{"formula": "orthorhombic AgInClBr", "sg": "Amm2", "case": "under uniaxial strain of -1.5% in the [100] direction", "xc": "rev-vdW-DF2", "longest Ag–X distance (X = first-shell neighbor) [Å]": 2.850}
{"formula": "AgAu3Cu2Sn2", "sg": "Pm", "case": "+3% biaxial strain in the (001) plane", "xc": "PBE", "longest Ag–X distance (X = first-shell neighbor) [Å]": 3.035, "out-of-plane strain ε⊥ for the (001) orientation [%]": -4.789}
{"formula": "orthorhombic AgCuAl intermetallic", "sg": "Imm2", "case": "at 1.5 GPa", "xc": "PBEsol", "longest Ag–X distance (X = first-shell neighbor) [Å]": 3.225, "relative volume variation [%]": -1.120}
{"formula": "orthorhombic AgCu2Sn intermetallic", "sg": "Pmm2", "case": "under uniaxial strain of -0.75% in the [001] direction", "xc": "PBEsol", "longest Ag–X distance (X = first-shell neighbor) [Å]": 2.997, "average transverse strain [%]": 0.275}
{"formula": "Lu4Ag2LiCuS8", "sg": "Cm", "case": "-2.25% biaxial strain in the (001) plane", "xc": "PBEsol", "longest Ag–X distance (X = first-shell neighbor) [Å]": 2.538, "out-of-plane strain ε⊥ for the (001) orientation [%]": 1.865}
{"formula": "Au3Ag3Sn2", "sg": "Pmm2", "case": "-1.6% uniaxial strain along [010]", "xc": "PBEsol", "longest Ag–X distance (X = first-shell neighbor) [Å]": 3.108, "average transverse strain [%]": 0.663}
{"formula": "orthorhombic Ni2AuAg intermetallic", "sg": "Pmm2", "xc": "PBEsol", "longest Ag–X distance (X = first-shell neighbor) [Å]": 2.721}
{"formula": "orthorhombic Mo2PtAg intermetallic", "sg": "Pmm2", "case": "under uniaxial strain of -3.6% in the [010] direction", "xc": "LDA", "longest Ag–X distance (X = first-shell neighbor) [Å]": 2.859, "average transverse strain [%]": 1.076}
{"formula": "orthorhombic Ag3CuAl8 intermetallic", "sg": "C222", "case": "under biaxial strain of +1.6% in the (001) plane", "xc": "r2SCAN", "longest Ag–X distance (X = first-shell neighbor) [Å]": 2.817, "out-of-plane strain ε⊥ for the (001) orientation [%]": -1.666}
{"formula": "monoclinic LiAgP2S6", "sg": "C2", "case": "under biaxial strain of -1% in the (010) plane", "xc": "PBEsol", "longest Ag–X distance (X = first-shell neighbor) [Å]": 2.590, "out-of-plane strain ε⊥ for the (010) orientation [%]": 1.044}
{"formula": "orthorhombic Ag3Sn", "case": "under biaxial strain of +1.6% in the (010) plane", "xc": "PBE", "longest Ag–X distance (X = first-shell neighbor) [Å]": 3.111, "out-of-plane strain ε⊥ for the (010) orientation [%]": -1.459}
{"formula": "orthorhombic indium silver oxide (InAg3O2)", "sg": "Cmce", "case": "under biaxial strain of -1% in the (100) plane", "xc": "PBEsol", "longest Ag–X distance (X = first-shell neighbor) [Å]": 2.059}
{"formula": "orthorhombic Au4AgIn2Sn intermetallic", "sg": "Pmm2", "case": "under uniaxial strain of -0.75% in the [100] direction", "xc": "r2SCAN", "longest Ag–X distance (X = first-shell neighbor) [Å]": 3.036, "average transverse strain [%]": 0.243}